DFT results

formula, symmetry, system, theory, remark, result
monoclinic Ca4Ir2PdPtZn2, Cm, -, r²SCAN, -, crystallographic density Dx 7.903 g cm⁻³; avg. NN distance rNN 2.729 Å; cell parameter a 7.041 Å; unit-cell edge length b 8.693 Å; unit-cell parameter c 7.046 Å; lattice parameter β (conventional cell) 107.8 deg
Cd2AuZn3, R-3m, -, PBEsol, -, softest optical mode frequency at q = 0 (negative if unstable) 17.27 cm^-1; phonon contribution to the basal-plane electrical resistivity at 300 K 17.99 μΩ·cm; phonon-limited resistivity along the c axis at 300 K 21.85 μΩ·cm; electron-phonon coupling strength λ 0.711; electron mean free path λ (300 K) 8.169 nm
tetragonal intermetallic GdZn2Al2, I4/mmm, -, PET-OMat-S (machine-learned potential), without LO-TO splitting, highest-frequency Γ mode without LO–TO splitting 283 cm^-1
tetragonal intermetallic Sc4AgAl3, I4/mmm, -, r²SCAN+D3(BJ)-ATM, -, formation energy -0.44 eV atom⁻¹
cubic intermetallic YGa3, Pm-3m, at the lattice parameters of YAl3, WC, -, "near-Fermi-level density of states (DOS, window half-width ≈ 0.2 eV) 0.409 states/eV per atom; average vF 7.596 10⁵ m/s"
rhombohedral LiBiS2 (lithium bismuth sulfide), R-3m, +0.75% equibiaxial strain in (0001), HSE06, -, calculated direct band gap 1.991 eV
rhombohedral KLi2Sb (potassium lithium antimonide), R-3m, -, TASK, -, calculated Eg 2.42 eV
hexagonal intermetallic ScTiAl6, P-6m2, -, r²SCAN+D3(BJ), -, calculated Eg 0.00 eV
tetragonal intermetallic WFe2Ni, P4/mmm, at a pressure of 5 GPa, PBEsol+DMFT, -, calculated Eg 0.00 eV
orthorhombic intermetallic W2Mo, Cmcm, -, MACE-MPA-0 (machine-learned potential), -, atomic volume 15.9 Å^3/atom
tetragonal Sc2HfInC (scandium hafnium indium carbide), P4/mmm, "ε_[110] = +1.5%, uniaxial", r²SCAN, -, atomic volume 18.6 Å^3/atom
cubic HfNb2O7 (hafnium niobium oxide), Pa-3, -, PBEsol, -, atomic volume 19.5 Å^3/atom
SrPbP, P4/nmm, -, HSE06, -, softest optical mode frequency at q = 0 (negative if unstable) 41.94 cm^-1
monoclinic GaSbO4, C2/m, -, SevenNet-l3i5 (machine-learned potential), -, softest optical mode frequency at q = 0 (negative if unstable) 101.9 cm^-1
trigonal intermetallic BaMgPd2Zn2, P-3m1, -0.5% equibiaxial strain in (11-20), PET-OMat-S (machine-learned potential), -, softest optical mode frequency at q = 0 (negative if unstable) 59.39 cm^-1
orthorhombic KTlSeS, Ima2, -, LDA, -, calculated Eg 1.12 eV
hexagonal intermetallic LaIr3Rh2, P6/mmm, -, PBEsol+DMFT, -, largest long-lived d-shell local moment in the paramagnetic state 0.112 Bohr magnetons; largest equal-time local magnetic moment of any d shell 1.257 Bohr magnetons; mass enhancement factor 1.086
Ir2B3, P63/mmc, -, PET-OMAD-S (machine-learned potential), -, formation energy -0.14 eV atom⁻¹
trigonal ZrRuI6 (zirconium ruthenium iodide), P31m, -, r²SCAN+rVV10, -, softest optical mode frequency at q = 0 (negative if unstable) 37.45 cm^-1
Cu7Al, P-6m2, -, r²SCAN, -, phonon contribution to the basal-plane electrical resistivity at 300 K 4.072 μΩ·cm; phonon-limited resistivity along the c axis at 300 K 3.040 μΩ·cm; electron-phonon coupling strength λ 0.185; electron mean free path λ (300 K) 25.90 nm
InRhTe2, R-3m, -, HSE06, doubtful: it includes the strain energy of another functional's geometry, formation energy -0.34 eV atom⁻¹
tetragonal BaSnF4 (barium tin fluoride), P4/mmm, -, SevenNet-l3i5 (machine-learned potential), -, elastic tensor component C44 14.48 GPa; Poisson's ratio (Voigt–Reuss–Hill average) 0.348; polycrystalline longitudinal sound velocity 4.218 km/s; polycrystalline shear wave velocity 2.038 km/s; Debye temperature derived from elastic moduli 257.1 K
SrNiSeO6, P312, at 2 GPa, LDA, without LO-TO splitting, highest-frequency Γ mode without LO–TO splitting 727 cm^-1
Cs2TlGaCl6, Fm-3m, -, HSE06, -, calculated direct band gap 4.100 eV
monoclinic TaNbAsN, Pc, -, HSE06, -, atomic volume 16.2 Å^3/atom
trigonal ordered In0.25Ga0.5Al0.25P, P3m1, -, PBEsol, -, "softest optical mode frequency at q = 0 (negative if unstable) 50.86 cm^-1; κl,avg (300 K) 34.43 W/(m K); in-plane (⊥ c) lattice thermal conductivity at 300 K 40.11 W/(m K); mean phonon thermal conductivity κph at 300 K, excluding phonon-isotope scattering 35.32 W/(m K)"
monoclinic SrP3 (strontium phosphide), C2/m, -, r²SCANh, -, calculated Eg 1.24 eV
BaCuZnGa2, I-4m2, on the lattice of BaAuZnGa2, HSE06, -, "near-Fermi-level density of states (DOS, window half-width ≈ 0.2 eV) 0.500 states/eV per atom"
tetragonal intermetallic Ba4ZnIn, P4/mmm, -, PBEsol, -, softest optical mode frequency at q = 0 (negative if unstable) 23.89 cm^-1; phonon contribution to the basal-plane electrical resistivity at 300 K 38.65 μΩ·cm; phonon-limited resistivity along the c axis at 300 K 144.2 μΩ·cm; electron-phonon coupling strength λ 0.327; electron mean free path λ (300 K) 5.483 nm
rhombohedral TiSn2S3Se3, R3, -, HSE06+D3(BJ), -, calculated direct band gap 1.179 eV; directional harmonic mean hole mass ⟨1/mh*⟩⁻¹ 0.589 mₑ
monoclinic ordered ZnS0.6Te0.4, C2, "ε_[010] = +1.5%, uniaxial", Stillinger-Weber (force field), -, strain-induced change in total energy 1.163 meV per atom; axial stress under uniaxial loading (tensile positive) 1.072 GPa
PtNi5, P-6m2, -, LDA, -, "near-Fermi-level density of states (DOS, window half-width ≈ 0.2 eV) 1.957 states/eV per atom; spin polarisation in the vicinity of the Fermi level -80.15 %; maximum spin magnetic moment on a single atom 0.650 Bohr magnetons"